Relaxed structures from a DFT study of Nb on Si's site at the perfect 60° dislocation in Si (Fd-3m)

They can include metastable forms and reference structures, such as a clean host or a free molecule. Learned potentials proposed many of the starting structures, and made any amorphous part.

The defect in the dipole's cell (NbSi575, net moment 1 μB), relaxed in r2SCAN:
576
Lattice="18.2425 -18.9558 -1.0481 21.6862 18.9558 0.6063 0 0 15.3992" pbc="T T T"
Si 23.826 -0.409 -0.18
Si 25.963 0.441 -0.192
Si 17.628 -2.763 -0.06
Si 19.821 -16.199 0.006
Si 22.107 -15.401 0.02
Si 15.478 -3.598 0.007
Si 22.106 -3.562 -0.032
Si 24.316 -2.745 -0.012
Si 15.48 -15.431 0.063
Si 15.635 -13.08 0.132
Si 22.272 -13.033 0.07
Si 24.546 -12.271 0.112
Si 17.841 -12.25 0.086
Si 17.888 -9.891 0.105
Si 24.591 -9.876 0.109
Si 20.099 -9.086 0.081
Si 13.499 -6.833 0.143
Si 20.048 -6.723 0.051
Si 26.842 -6.651 0.124
Si 15.641 -5.951 0.086
Si 22.259 -5.927 0.05
Si 29.095 -3.304 0.141
Si 11.299 -3.18 0.141
Si 13.54 -9.15 0.172
Si 26.847 -9.076 0.169
Si 29.094 -5.758 0.187
Si 11.341 -9.88 0.338
Si 31.536 -2.632 0.349
Si 10.894 -0.931 0.33
Si 32.228 -0.322 0.443
Si 9.127 -6.142 0.478
Si 38.793 -0.423 0.507
Si 34.502 0.402 0.512
Si 6.912 -6.783 0.599
Si 9.143 -3.856 0.585
Si 34.947 2.736 0.725
Si 5.004 -2.732 0.751
Si 30.793 3.843 0.893
Si 33.024 6.77 0.876
Si 5.442 -0.401 0.966
Si 7.715 0.314 1.037
Si 1.144 0.414 0.969
Si 30.809 6.128 0.997
Si 8.402 2.622 1.133
Si 28.596 9.867 1.136
Si 29.045 0.916 1.15
Si 28.639 3.164 1.338
Si 10.843 3.29 1.344
Si 10.842 5.744 1.299
Si 26.439 6.817 1.334
Si 13.081 9.062 1.318
Si 26.396 9.135 1.299
Si 22.185 9.964 1.323
Si 24.328 13.104 1.339
Si 17.657 5.898 1.446
Si 24.299 5.93 1.393
Si 13.095 6.635 1.364
Nb 19.858 9.032 1.443
Si 15.333 9.866 1.382
Si 15.385 12.26 1.372
Si 22.123 12.3 1.383
Si 17.657 13.028 1.405
Si 24.473 15.446 1.412
Si 15.613 2.712 1.5
Si 22.315 2.734 1.548
Si 17.819 3.532 1.524
Si 24.461 3.577 1.475
Si 19.923 6.52 1.461
Si 17.828 15.395 1.459
Si 20.116 16.19 1.47
Si 13.973 -0.463 1.676
Si 20.54 -0.417 1.731
Si 16.113 0.378 1.667
Si 22.72 0.395 1.737
Si 27.185 -0.294 1.756
Si 18.756 -15.398 1.943
Si 18.756 -3.57 1.881
Si 25.545 -3.502 1.945
Si 14.375 -2.812 1.927
Si 20.941 -2.764 1.872
Si 16.52 -16.236 1.966
Si 18.928 -13.038 2
Si 21.166 -12.238 1.996
Si 21.218 -9.87 2.006
Si 16.794 -9.098 2.035
Si 23.455 -9.081 2.024
Si 16.737 -6.745 2.011
Si 23.419 -6.702 1.987
Si 18.921 -5.93 1.968
Si 25.654 -5.886 2.025
Si 12.363 -3.91 2.045
Si 27.785 -2.608 2.002
Si 14.575 -12.261 2.064
Si 14.611 -9.925 2.093
Si 27.969 -9.923 2.114
Si 30.225 -6.62 2.138
Si 12.434 -6.192 2.12
Si 32.515 -5.878 2.246
Si 10.236 -9.163 2.301
Si 32.637 -3.491 2.282
Si 34.984 -2.756 2.345
Si 31.168 0.714 2.264
Si 10.229 -6.863 2.363
Si 35.498 -0.426 2.433
Si 5.862 -5.966 2.547
Si 8.124 -2.953 2.546
Si 37.769 0.383 2.451
Si 5.937 -3.638 2.644
Si 33.955 3.616 2.667
Si 10.846 -0.9 2.775
Si 31.751 2.938 2.76
Si 34.055 5.946 2.772
Si 2.189 -0.394 2.895
Si 4.478 0.408 2.934
Si 8.568 -0.67 2.957
Si 4.952 2.744 2.993
Si 29.716 6.828 2.973
Si 29.698 9.131 3.031
Si 7.299 3.465 3.06
Si 7.418 5.856 3.094
Si 27.55 6.048 3.24
Si 9.707 6.598 3.2
Si 11.955 9.902 3.225
Si 25.302 9.929 3.22
Si 12.148 2.621 3.325
Si 14.283 5.874 3.312
Si 23.186 6.712 3.314
Si 16.423 9.072 3.344
Si 23.125 9.067 3.288
Si 18.763 12.266 3.34
Si 25.339 12.259 3.251
Si 21.015 13.035 3.327
Si 25.56 2.794 3.419
Si 14.393 3.49 3.389
Si 27.645 3.723 3.37
Si 21.029 5.835 3.406
Si 16.514 6.692 3.36
Si 18.619 9.915 3.441
Si 21.189 15.395 3.386
Si 23.434 16.226 3.368
Si 12.689 0.303 3.504
Si 18.992 2.737 3.469
Si 21.194 3.496 3.482
Si 17.221 -0.431 3.635
Si 19.384 0.392 3.627
Si 23.93 -0.398 3.687
Si 26.094 0.486 3.685
Si 22.11 -3.557 3.818
Si 17.635 -2.773 3.798
Si 24.326 -2.744 3.84
Si 19.82 -16.195 3.858
Si 15.465 -15.43 3.898
Si 22.103 -15.394 3.87
Si 22.27 -13.028 3.919
Si 17.839 -12.251 3.933
Si 20.099 -9.085 3.929
Si 20.049 -6.721 3.897
Si 15.639 -5.959 3.941
Si 22.263 -5.924 3.898
Si 15.487 -3.605 3.852
Si 11.221 -3.001 3.855
Si 15.629 -13.076 3.969
Si 24.544 -12.267 3.959
Si 17.888 -9.891 3.953
Si 24.589 -9.874 3.958
Si 26.844 -9.077 4.019
Si 13.511 -6.873 4.047
Si 26.837 -6.652 3.973
Si 29.087 -5.762 4.034
Si 29.079 -3.312 3.983
Si 13.543 -9.183 4.051
Si 11.337 -9.904 4.193
Si 31.503 -2.637 4.189
Si 32.058 -0.301 4.205
Si 9.136 -6.097 4.316
Si 34.401 0.413 4.321
Si 6.922 -6.756 4.441
Si 9.136 -3.799 4.41
Si 38.805 -0.427 4.363
Si 5.015 -2.748 4.618
Si 34.922 2.737 4.558
Si 33.013 6.744 4.733
Si 1.133 0.421 4.815
Si 30.801 3.784 4.768
Si 5.535 -0.423 4.856
Si 30.8 6.083 4.86
Si 7.879 0.288 4.974
Si 8.431 2.624 4.994
Si 28.6 9.891 4.978
Si 26.425 6.856 5.13
Si 26.394 9.167 5.122
Si 10.855 3.295 5.203
Si 10.843 5.745 5.154
Si 24.297 5.94 5.237
Si 13.091 6.634 5.217
Si 13.058 9.059 5.182
Si 22.037 9.878 5.215
Si 22.095 12.239 5.241
Si 15.385 12.255 5.227
Si 24.306 13.063 5.203
Si 15.611 2.721 5.347
Si 28.716 2.983 5.324
Si 24.45 3.583 5.331
Si 17.671 5.902 5.293
Si 19.886 6.688 5.29
Si 19.832 9.056 5.27
Si 15.3 9.861 5.253
Si 17.655 13.038 5.27
Si 17.828 15.4 5.317
Si 24.472 15.419 5.277
Si 20.116 16.19 5.321
Si 22.316 2.717 5.411
Si 17.826 3.534 5.372
Si 13.844 -0.505 5.498
Si 16.01 0.373 5.501
Si 20.553 -0.42 5.562
Si 22.724 0.384 5.566
Si 18.761 -3.575 5.736
Si 20.943 -2.766 5.722
Si 27.247 -0.321 5.68
Si 16.504 -16.23 5.809
Si 18.748 -15.401 5.792
Si 21.163 -12.241 5.847
Si 23.414 -6.706 5.838
Si 18.929 -5.933 5.819
Si 12.292 -3.74 5.809
Si 25.541 -3.511 5.799
Si 14.379 -2.813 5.764
Si 18.923 -13.04 5.85
Si 14.593 -12.275 5.92
Si 21.213 -9.873 5.856
Si 16.8 -9.096 5.885
Si 23.452 -9.086 5.874
Si 16.745 -6.742 5.862
Si 12.386 -6.064 5.936
Si 25.649 -5.893 5.877
Si 27.787 -2.64 5.861
Si 14.63 -9.95 5.951
Si 27.961 -9.919 5.969
Si 30.224 -6.612 5.988
Si 10.24 -9.145 6.141
Si 32.513 -5.867 6.092
Si 32.635 -3.475 6.124
Si 10.22 -6.843 6.202
Si 34.98 -2.744 6.192
Si 35.458 -0.409 6.246
Si 31.369 0.657 6.221
Si 37.748 0.389 6.282
Si 5.881 -5.958 6.403
Si 8.187 -2.951 6.418
Si 29.091 0.883 6.404
Si 5.982 -3.628 6.509
Si 33.999 3.627 6.53
Si 31.813 2.938 6.632
Si 34.072 5.952 6.626
Si 2.168 -0.393 6.725
Si 4.438 0.417 6.744
Si 4.95 2.748 6.834
Si 29.708 6.848 6.812
Si 8.77 -0.727 6.915
Si 7.297 3.479 6.901
Si 7.416 5.865 6.939
Si 29.701 9.148 6.87
Si 9.704 6.603 7.05
Si 27.574 3.892 7.134
Si 27.503 6.174 7.057
Si 23.138 9.084 7.131
Si 11.944 9.908 7.084
Si 25.323 9.911 7.078
Si 25.361 12.248 7.108
Si 12.151 2.591 7.183
Si 14.392 3.481 7.242
Si 14.28 5.867 7.163
Si 21.015 5.908 7.22
Si 16.514 6.684 7.202
Si 23.197 6.729 7.165
Si 16.471 9.064 7.165
Si 18.712 9.85 7.185
Si 18.768 12.222 7.18
Si 21.007 13.026 7.175
Si 21.18 15.387 7.233
Si 23.417 16.225 7.21
Si 18.998 2.744 7.318
Si 25.563 2.792 7.256
Si 21.184 3.546 7.309
Si 17.221 -0.421 7.449
Si 12.753 0.277 7.427
Si 23.829 -0.416 7.529
Si 19.398 0.396 7.457
Si 25.963 0.441 7.509
Si 17.627 -2.763 7.64
Si 19.82 -16.2 7.706
Si 22.106 -15.402 7.72
Si 15.478 -3.598 7.707
Si 22.106 -3.563 7.669
Si 24.318 -2.749 7.692
Si 15.48 -15.429 7.762
Si 15.635 -13.079 7.831
Si 22.271 -13.034 7.77
Si 24.544 -12.271 7.812
Si 17.841 -12.249 7.786
Si 17.888 -9.89 7.804
Si 24.586 -9.877 7.811
Si 20.099 -9.086 7.781
Si 13.5 -6.833 7.842
Si 20.047 -6.724 7.751
Si 26.84 -6.651 7.824
Si 15.641 -5.951 7.785
Si 22.259 -5.928 7.75
Si 29.093 -3.304 7.841
Si 11.299 -3.179 7.84
Si 13.542 -9.15 7.869
Si 26.839 -9.076 7.872
Si 29.092 -5.757 7.888
Si 11.344 -9.88 8.034
Si 31.534 -2.63 8.049
Si 10.893 -0.931 8.03
Si 32.227 -0.321 8.143
Si 9.128 -6.142 8.178
Si 38.793 -0.423 8.206
Si 34.5 0.409 8.211
Si 6.913 -6.783 8.298
Si 9.144 -3.857 8.284
Si 34.946 2.741 8.424
Si 4.99 -2.746 8.451
Si 30.795 3.842 8.592
Si 33.025 6.77 8.575
Si 5.435 -0.411 8.665
Si 7.71 0.31 8.736
Si 1.144 0.413 8.669
Si 30.811 6.128 8.696
Si 29.046 0.915 8.85
Si 8.4 2.619 8.833
Si 28.597 9.867 8.833
Si 28.641 3.163 9.037
Si 10.842 3.288 9.043
Si 10.84 5.742 8.999
Si 26.437 6.818 9.033
Si 13.082 9.06 9.019
Si 26.397 9.136 8.998
Si 24.302 13.069 9.042
Si 17.677 5.911 9.138
Si 24.295 5.936 9.092
Si 13.093 6.633 9.064
Si 19.889 6.706 9.136
Si 19.837 9.07 9.099
Si 15.34 9.862 9.081
Si 22.048 9.877 9.065
Si 22.095 12.237 9.088
Si 15.389 12.257 9.072
Si 17.664 13.02 9.108
Si 24.457 15.42 9.113
Si 15.623 2.724 9.199
Si 22.312 2.743 9.248
Si 17.832 3.545 9.22
Si 24.46 3.583 9.174
Si 17.829 15.391 9.158
Si 20.116 16.19 9.17
Si 13.976 -0.458 9.375
Si 20.541 -0.415 9.431
Si 16.115 0.387 9.365
Si 22.718 0.4 9.44
Si 27.186 -0.294 9.456
Si 18.756 -15.397 9.642
Si 18.756 -3.569 9.582
Si 25.547 -3.505 9.647
Si 14.377 -2.808 9.626
Si 20.941 -2.763 9.571
Si 16.519 -16.234 9.665
Si 18.927 -13.037 9.699
Si 21.166 -12.238 9.696
Si 21.216 -9.87 9.706
Si 16.794 -9.097 9.735
Si 23.452 -9.081 9.725
Si 16.737 -6.744 9.711
Si 23.418 -6.702 9.687
Si 18.921 -5.929 9.668
Si 25.654 -5.888 9.726
Si 12.365 -3.907 9.744
Si 27.785 -2.609 9.702
Si 14.575 -12.261 9.765
Si 14.61 -9.924 9.793
Si 27.967 -9.923 9.812
Si 30.227 -6.619 9.836
Si 12.436 -6.189 9.819
Si 32.517 -5.878 9.943
Si 10.244 -9.162 9.997
Si 32.636 -3.49 9.979
Si 34.981 -2.748 10.036
Si 31.168 0.714 9.965
Si 10.231 -6.862 10.062
Si 35.497 -0.42 10.128
Si 37.768 0.386 10.149
Si 5.866 -5.962 10.246
Si 8.126 -2.951 10.244
Si 5.939 -3.636 10.344
Si 33.955 3.618 10.368
Si 10.847 -0.897 10.474
Si 31.752 2.938 10.46
Si 34.055 5.947 10.472
Si 2.189 -0.396 10.594
Si 4.478 0.406 10.633
Si 8.569 -0.669 10.657
Si 4.952 2.743 10.692
Si 29.718 6.827 10.671
Si 29.708 9.13 10.722
Si 7.298 3.465 10.759
Si 7.418 5.856 10.793
Si 27.553 6.047 10.937
Si 9.707 6.597 10.899
Si 11.953 9.902 10.921
Si 25.312 9.937 10.916
Si 12.15 2.624 11.024
Si 14.286 5.877 11.01
Si 23.191 6.728 11.017
Si 16.482 9.073 11.015
Si 23.139 9.084 10.982
Si 18.724 9.861 11.016
Si 18.773 12.232 11.032
Si 25.346 12.263 10.952
Si 21.014 13.032 11.024
Si 25.561 2.795 11.115
Si 14.397 3.494 11.088
Si 27.647 3.722 11.068
Si 21.008 5.914 11.069
Si 16.521 6.692 11.051
Si 21.189 15.393 11.084
Si 23.433 16.222 11.066
Si 12.691 0.305 11.203
Si 18.995 2.747 11.167
Si 21.178 3.554 11.151
Si 17.223 -0.425 11.333
Si 19.387 0.399 11.327
Si 23.931 -0.399 11.383
Si 26.095 0.486 11.384
Si 22.11 -3.556 11.517
Si 17.635 -2.768 11.497
Si 24.327 -2.745 11.539
Si 19.821 -16.194 11.556
Si 15.465 -15.43 11.598
Si 22.103 -15.393 11.568
Si 22.27 -13.028 11.618
Si 17.839 -12.251 11.633
Si 20.098 -9.085 11.63
Si 20.049 -6.721 11.597
Si 15.64 -5.957 11.641
Si 22.262 -5.923 11.598
Si 15.489 -3.602 11.552
Si 11.223 -2.998 11.554
Si 15.629 -13.076 11.669
Si 24.544 -12.267 11.659
Si 17.887 -9.891 11.653
Si 24.59 -9.875 11.657
Si 26.845 -9.078 11.718
Si 13.512 -6.872 11.747
Si 26.839 -6.653 11.672
Si 29.088 -5.762 11.732
Si 29.08 -3.312 11.682
Si 13.543 -9.182 11.751
Si 11.337 -9.904 11.894
Si 31.503 -2.638 11.888
Si 32.058 -0.301 11.905
Si 9.14 -6.095 12.014
Si 34.402 0.413 12.02
Si 6.927 -6.755 12.138
Si 9.139 -3.797 12.108
Si 38.805 -0.424 12.06
Si 5.017 -2.745 12.317
Si 34.922 2.737 12.258
Si 33.014 6.744 12.434
Si 1.133 0.422 12.512
Si 30.801 3.785 12.469
Si 5.536 -0.421 12.556
Si 30.801 6.083 12.559
Si 7.881 0.29 12.674
Si 8.433 2.626 12.693
Si 28.62 9.892 12.669
Si 26.43 6.857 12.825
Si 26.421 9.168 12.803
Si 10.857 3.297 12.901
Si 10.847 5.747 12.853
Si 24.301 5.941 12.935
Si 13.097 6.636 12.915
Si 13.076 9.062 12.864
Si 19.847 9.072 12.933
Si 15.328 9.864 12.923
Si 22.057 9.883 12.914
Si 22.101 12.244 12.939
Si 15.391 12.258 12.924
Si 17.66 13.045 12.947
Si 24.311 13.068 12.902
Si 15.613 2.725 13.046
Si 28.717 2.984 13.023
Si 24.452 3.585 13.027
Si 17.675 5.908 12.99
Si 19.887 6.706 12.99
Si 17.829 15.404 13
Si 24.474 15.422 12.976
Si 20.115 16.193 13.016
Si 22.311 2.735 13.079
Si 17.829 3.54 13.071
Si 13.845 -0.503 13.198
Si 16.012 0.376 13.2
Si 22.721 0.396 13.249
Si 20.552 -0.416 13.261
Si 18.761 -3.573 13.434
Si 20.944 -2.763 13.421
Si 27.248 -0.321 13.379
Si 16.505 -16.231 13.508
Si 18.748 -15.401 13.491
Si 18.923 -13.041 13.55
Si 21.163 -12.241 13.547
Si 23.415 -6.706 13.537
Si 18.929 -5.931 13.518
Si 12.292 -3.738 13.508
Si 25.542 -3.512 13.498
Si 14.379 -2.811 13.464
Si 14.593 -12.275 13.62
Si 21.214 -9.873 13.556
Si 16.799 -9.096 13.586
Si 23.453 -9.086 13.574
Si 16.746 -6.742 13.561
Si 12.387 -6.063 13.636
Si 25.65 -5.894 13.577
Si 27.788 -2.64 13.56
Si 14.628 -9.95 13.652
Si 27.971 -9.918 13.662
Si 30.227 -6.613 13.685
Si 10.24 -9.144 13.842
Si 32.515 -5.868 13.789
Si 32.637 -3.476 13.821
Si 10.221 -6.842 13.903
Si 34.983 -2.749 13.885
Si 35.459 -0.413 13.943
Si 31.37 0.656 13.922
Si 37.749 0.388 13.981
Si 5.888 -5.954 14.101
Si 8.19 -2.949 14.117
Si 29.092 0.883 14.104
Si 5.987 -3.624 14.207
Si 33.999 3.625 14.231
Si 31.813 2.938 14.333
Si 34.072 5.951 14.327
Si 2.17 -0.388 14.424
Si 4.44 0.421 14.444
Si 4.951 2.751 14.533
Si 29.708 6.849 14.512
Si 8.772 -0.724 14.614
Si 7.299 3.481 14.6
Si 7.418 5.867 14.638
Si 29.702 9.149 14.571
Si 9.708 6.604 14.748
Si 27.573 3.892 14.833
Si 27.503 6.174 14.755
Si 23.194 9.085 14.802
Si 11.957 9.907 14.772
Si 18.666 9.905 14.788
Si 25.367 9.915 14.755
Si 25.369 12.253 14.805
Si 12.152 2.592 14.882
Si 14.393 3.482 14.941
Si 14.285 5.87 14.863
Si 21.037 5.885 14.893
Si 16.521 6.688 14.901
Si 23.211 6.73 14.867
Si 16.455 9.068 14.859
Si 18.763 12.262 14.866
Si 21.009 13.041 14.866
Si 21.182 15.397 14.929
Si 23.42 16.232 14.908
Si 18.998 2.749 15.018
Si 25.562 2.791 14.953
Si 21.194 3.529 14.993
Si 17.222 -0.421 15.147
Si 12.754 0.278 15.126
Si 19.399 0.399 15.158
